DFT results

Crystal; System; Method; Phonon-induced electrical resistivity parallel to the basal plane at 300 K [μΩ-cm]; Phonon resistivity ρph parallel to c at T = 300 K [μΩ-cm]; Electron-phonon coupling parameter; Electron mean free path λ (300 K) [nm]; measured
face-centered cubic iridium; under biaxial strain of -1.5% in the (001) plane; PBEsol; 4.068; 3.902; 0.384; 9.730; "unstrained Ir (Fm-3m): electron–phonon coupling constant 0.34 (by McMillan's formula); unstrained Ir (fcc, Fm-3m): resistivity 4.7 μΩ cm (298 K), resistivity 5.3 μΩ cm (273 K)"